Calculations on CuBO2 [I-42d, #122] (temperature: 300) with Boltzmann equation in r2SCAN+U yield a r2SCAN+U direction-averaged lattice thermal conductivity κL at room temperature of 10.5 W/(m·K), a κ_lat along the lowest-conductivity axis (T = 300 K, BTE, r²SCAN+U) of 10.20 W/(m·K), a lattice thermal conductivity anisotropy κ_max/κ_min at room temperature (r2SCAN+U, BTE) of 1.09, a mean fractional linewidth ⟨Γ/ω⟩ at room temperature from the r2SCAN+U phonon Boltzmann equation of 2.64 % and a proportion of κ_lat due to intermode phonon tunnelling at room temperature (Boltzmann transport, r²SCAN+U) of 4.95 %.
Calculations on V2SiO4 [Fd-3m] (temperature: 300) with Boltzmann equation in r2SCAN+U (remark: without scattering by spins) yield a r2SCAN+U direction-averaged lattice thermal conductivity κL at room temperature of 36.0 W/(m·K), a κ_lat along the lowest-conductivity axis (T = 300 K, BTE, r²SCAN+U) of 35.58 W/(m·K) and a lattice thermal conductivity anisotropy κ_max/κ_min at room temperature (r2SCAN+U, BTE) of 1.00.
With Boltzmann equation in r2SCAN+U, we obtain for Ni2PtGeO6 [R3, #146] (temperature: 300) (remark: without scattering by spins) a r2SCAN+U direction-averaged lattice thermal conductivity κL at room temperature of 20.4 W/(m·K), a κ_lat along the lowest-conductivity axis (T = 300 K, BTE, r²SCAN+U) of 20.19 W/(m·K) and a lattice thermal conductivity anisotropy κ_max/κ_min at room temperature (r2SCAN+U, BTE) of 1.02.
With Boltzmann equation in r2SCAN+U, we obtain for delafossite CuInO2 [R-3m] (temperature: 300) a r2SCAN+U direction-averaged lattice thermal conductivity κL at room temperature of 30.6 W/(m·K), a κ_lat along the lowest-conductivity axis (T = 300 K, BTE, r²SCAN+U) of 26.80 W/(m·K), a lattice thermal conductivity anisotropy κ_max/κ_min at room temperature (r2SCAN+U, BTE) of 1.43, a mean fractional linewidth ⟨Γ/ω⟩ at room temperature from the r2SCAN+U phonon Boltzmann equation of 1.10 % and a proportion of κ_lat due to intermode phonon tunnelling at room temperature (Boltzmann transport, r²SCAN+U) of 0.35 %.
With Boltzmann equation in r2SCAN+U, we obtain for CuPtO2 [Pmna, #53] (temperature: 300) (remark: without scattering by spins) a r2SCAN+U direction-averaged lattice thermal conductivity κL at room temperature of 51.3 W/(m·K), a κ_lat along the lowest-conductivity axis (T = 300 K, BTE, r²SCAN+U) of 41.65 W/(m·K) and a lattice thermal conductivity anisotropy κ_max/κ_min at room temperature (r2SCAN+U, BTE) of 1.37.
With Boltzmann equation in r2SCAN+U, we obtain for Er3Ni2Sb3O14 [C2, #5] (temperature: 300) (remark: without scattering by spins) a r2SCAN+U direction-averaged lattice thermal conductivity κL at room temperature of 2.69 W/(m·K), a κ_lat along the lowest-conductivity axis (T = 300 K, BTE, r²SCAN+U) of 2.36 W/(m·K) and a lattice thermal conductivity anisotropy κ_max/κ_min at room temperature (r2SCAN+U, BTE) of 1.30.
With Boltzmann equation in r2SCAN+U, we obtain for KBaFeWO5F [C2] (temperature: 300) (remark: without scattering by spins) a r2SCAN+U direction-averaged lattice thermal conductivity κL at room temperature of 3.10 W/(m·K), a κ_lat along the lowest-conductivity axis (T = 300 K, BTE, r²SCAN+U) of 2.42 W/(m·K) and a lattice thermal conductivity anisotropy κ_max/κ_min at room temperature (r2SCAN+U, BTE) of 1.56.
With Boltzmann equation in r2SCAN+U, we obtain for Lu2MoO6 [P2/c, #13] (temperature: 300) a r2SCAN+U direction-averaged lattice thermal conductivity κL at room temperature of 4.40 W/(m·K), a κ_lat along the lowest-conductivity axis (T = 300 K, BTE, r²SCAN+U) of 3.79 W/(m·K), a lattice thermal conductivity anisotropy κ_max/κ_min at room temperature (r2SCAN+U, BTE) of 1.35, a r2SCAN+U average phonon linewidth-to-frequency ratio at room temperature of 2.2 % and a proportion of κ_lat due to intermode phonon tunnelling at room temperature (Boltzmann transport, r²SCAN+U) of 11.44 %.
Calculations on Ac2Cu2O5 [Pbam, #55] (temperature: 300) with Boltzmann equation in r2SCAN+U (remark: without scattering by spins) yield a r2SCAN+U direction-averaged lattice thermal conductivity κL at room temperature of 3.15 W/(m·K), a κ_lat along the lowest-conductivity axis (T = 300 K, BTE, r²SCAN+U) of 2.53 W/(m·K) and a lattice thermal conductivity anisotropy κ_max/κ_min at room temperature (r2SCAN+U, BTE) of 1.72.
With Boltzmann equation in r2SCAN+U, we obtain for NiPtO3 [R3c, #161] (temperature: 300) (remark: without scattering by spins) a r2SCAN+U direction-averaged lattice thermal conductivity κL at room temperature of 42.7 W/(m·K), a κ_lat along the lowest-conductivity axis (T = 300 K, BTE, r²SCAN+U) of 41.45 W/(m·K) and a lattice thermal conductivity anisotropy κ_max/κ_min at room temperature (r2SCAN+U, BTE) of 1.09.
With Boltzmann equation in r2SCAN+U, we obtain for Mg4VO5 [P-3m1] (temperature: 300) (remark: without scattering by spins) a r2SCAN+U direction-averaged lattice thermal conductivity κL at room temperature of 24.8 W/(m·K).
With Boltzmann equation in r2SCAN+U, we obtain for DyMoO3 [Pnma] (temperature: 300) (remark: without scattering by spins) a r2SCAN+U direction-averaged lattice thermal conductivity κL at room temperature of 1.73 W/(m·K), a κ_lat along the lowest-conductivity axis (T = 300 K, BTE, r²SCAN+U) of 1.45 W/(m·K) and a lattice thermal conductivity anisotropy κ_max/κ_min at room temperature (r2SCAN+U, BTE) of 1.31.
With Boltzmann equation in r2SCAN+U, we obtain for NiO2 [Fd-3m, #227] (temperature: 300) a r2SCAN+U direction-averaged lattice thermal conductivity κL at room temperature of 96.0 W/(m·K), a κ_lat along the lowest-conductivity axis (T = 300 K, BTE, r²SCAN+U) of 96.03 W/(m·K), a lattice thermal conductivity anisotropy κ_max/κ_min at room temperature (r2SCAN+U, BTE) of 1.00, a mean fractional linewidth ⟨Γ/ω⟩ at room temperature from the r2SCAN+U phonon Boltzmann equation of 0.20 % and a proportion of κ_lat due to intermode phonon tunnelling at room temperature (Boltzmann transport, r²SCAN+U) of 1.00 %.